Simulation summary

ZnCd3P8 (space group P1); DFT-LDA (remark: doubtful: it includes the strain energy of another functional's geometry); mixing energy relative to CdP₂ and ZnP₂ in the Pna21 structure: 9.887 meV per atom